Calculated properties

Formula & Space group & System & Method & Remark & Result \\
\hline
BaGaF₅ & P2₁2₁2₁, No. 19 & F vacancy, site 4a at 0.12 0.65 0.17 & r2SCAN with HSE06 band edges & further charges may be stable & transition level (+1/−1) above E_v 6.52 eV; transition level (+1/−1) below E_c 2.02 eV \\
chalcopyrite BeSiAs₂ & I4̄2d, No. 122 & P-for-Si substitution & DD-RSH-CAM & - & donor level (+1/0) above E_v 1.37 eV; donor level (+1/0) below E_c 0.31 eV \\
La2SiO5 & P21/c & N on O's site, site 4e at 0.29 0.07 0.37 & r2SCAN with HSE06 band edges & - & acceptor level (0/−1) above E_v 2.04 eV; acceptor level (0/−1) below E_c 4.20 eV \\
Ag₂MgSnS₄ & P4̄2m, No. 111 & Al-for-Mg substitution & HSE06 & further charges may be stable & donor level (+1/0) above E_v 1.55 eV; donor level (+1/0) below E_c 0.04 eV \\
Ba₂CaC₆O₆N₆ & R3̄, No. 148 & Si-for-N substitution & DD-RSH-CAM & further charges may be stable & triple donor level (+3/+2) above E_v 1.60 eV; triple donor level (+3/+2) below E_c 6.21 eV; double donor level (+2/+1) above E_v 3.10 eV; double donor level (+2/+1) below E_c 4.71 eV; donor level (+1/0) above E_v 4.11 eV; donor level (+1/0) below E_c 3.70 eV \\
LiBeN & P2₁/c, No. 14 & H interstitial & HSE06 & - & transition level (+1/−1) above E_v 2.35 eV; transition level (+1/−1) below E_c 1.55 eV \\
Na₆MgS₄ & P6₃mc, No. 186 & antisite Na on the Mg sublattice & r2SCAN with HSE06 band edges & - & acceptor level (0/−1) above E_v 1.13 eV; acceptor level (0/−1) below E_c 2.43 eV \\
h-BN & P6₃/mmc, No. 194 & boron–nitrogen divacancy & r2SCAN & the host may rearrange around v_B–v_N(+1) & donor level (+1/0) above E_v 0.07 eV \\